Computed values

We ran r²SCAN shifted to the HSE06 gap on Bi1 Mn1 O8 Pa2 in I4̄, no. 82 and found that its refractive index at long wavelengths is 2.38, its electronic permittivity is 5.64, its refractive index at 589 nm is 2.57, its birefringence at long wavelengths is 0.086, its birefringence at 589 nm is 0.142 and its onset of direct absorption at 1 per μm is 1.99 eV.
When Ag2SnSiS4 in Pmn21 is calculated with r²SCAN shifted to the HSE06 gap, the refractive index at long wavelengths is 2.61, the electronic permittivity is 6.80, the refractive index at 589 nm is 2.83, the birefringence at long wavelengths is 0.308, the birefringence at 589 nm is 0.443 and the onset of direct absorption at 1 per μm is 2.95 eV.
We ran r²SCAN+rVV10 shifted to the HSE06 gap on C10H24Cl2GeP2 in C2/c and found that its refractive index at long wavelengths is 1.79, its electronic permittivity is 3.21, its refractive index at 589 nm is 1.83, its birefringence at long wavelengths is 0.062, its birefringence at 589 nm is 0.071 and its Abbe number is 30.
When ZnTiO3 in Cmc21 is calculated with r²SCAN shifted to the HSE06 gap, the refractive index at long wavelengths is 2.22, the electronic permittivity is 4.94, the refractive index at 589 nm is 2.30, the birefringence at long wavelengths is 0.067, the birefringence at 589 nm is 0.068 and the Abbe number is 21.
When As2 Fr1 in C2/m, no. 12 is calculated with r²SCAN+rVV10 shifted to the HSE06 gap, the refractive index at long wavelengths is 2.78, the electronic permittivity is 7.70, the refractive index at 589 nm is 3.32, the birefringence at long wavelengths is 0.570, the birefringence at 589 nm is 0.831 and the onset of direct absorption at 1 per μm is 1.50 eV.
When Fr3RbTe2 in P-4m2 is calculated with r²SCAN+rVV10 shifted to the HSE06 gap, the refractive index at long wavelengths is 1.96, the electronic permittivity is 3.83, the refractive index at 589 nm is 2.10, the birefringence at long wavelengths is 0.001, the birefringence at 589 nm is 0.002 and the onset of direct absorption at 1 per μm is 2.70 eV.
We ran r²SCAN shifted to the HSE06 gap on zircon-type hafnium orthosilicate and found that its refractive index at long wavelengths is 1.86, its electronic permittivity is 3.46, its refractive index at 589 nm is 1.88, its birefringence at long wavelengths is 0.052, its birefringence at 589 nm is 0.054 and its Abbe number is 62. When HfSiO4 (phase not stated) is measured, the electronic permittivity is 3.8.
When thallium dihydrogen arsenate in I4̄2d, no. 122 is calculated with r²SCAN shifted to the HSE06 gap, the refractive index at long wavelengths is 1.79, the electronic permittivity is 3.21, the refractive index at 589 nm is 1.83, the birefringence at long wavelengths is 0.034, the birefringence at 589 nm is 0.035 and the Abbe number is 34.
We ran r²SCAN+rVV10 shifted to the HSE06 gap on Al1 Ge1 Na1 Se3 in P2₁/m, no. 11 and found that its refractive index at long wavelengths is 2.80, its electronic permittivity is 7.83, its refractive index at 589 nm is 3.18, its birefringence at long wavelengths is 0.468, its birefringence at 589 nm is 1.009 and its onset of direct absorption at 1 per μm is 1.82 eV.
When As2 Ba3 Na3 P1 in P6̄2m, no. 189 is calculated with r²SCAN+rVV10 shifted to the HSE06 gap, the refractive index at long wavelengths is 2.76, the electronic permittivity is 7.64, the refractive index at 589 nm is 3.39, the birefringence at long wavelengths is 0.008, the birefringence at 589 nm is 0.209 and the onset of direct absorption at 1 per μm is 1.62 eV.
When SrAs in Immm is calculated with r²SCAN+rVV10 shifted to the HSE06 gap, the refractive index at long wavelengths is 2.62, the electronic permittivity is 6.89, the refractive index at 589 nm is 2.93, the birefringence at long wavelengths is 0.344, the birefringence at 589 nm is 0.563 and the onset of direct absorption at 1 per μm is 1.31 eV.
We ran r²SCAN+U+rVV10 shifted to the HSE06 gap on Cl8 Co1 Tl6 in R3̄m, no. 166 and found that its refractive index at long wavelengths is 1.98, its electronic permittivity is 3.93, its refractive index at 589 nm is 2.06, its Abbe number is 17, its onset of direct absorption at 1 per μm is 3.37 eV and its theoretical onset above band gap is 0.20 eV.